crystal  system  theory  mean Fermi velocity [×10⁵ m/s]
1H-CaAlSi  r2SCAN structure  LAK  7.37